TiO2 (titanium(IV) oxide) (No. 141), anatase structure, in tension along [100], other stresses relaxed by r2SCAN (remark: past the first instability in r2SCAN) -> minimum Ti–O distance at maximum stress among atoms that are neighbors in the unstrained crystal 1.76 Å, length of the longest original Ti–O bond at the stress maximum 2.33 Å